Calculated properties

## orthorhombic platinum silicide in #62, (101)-oriented surface
r2SCAN results
work function φ: 5.05 eV
observed: PtSi (Pnma): work function 4.97 eV

## Pt2LuSi in #62, (100)-oriented surface
r2SCAN results
work function φ: 3.06 eV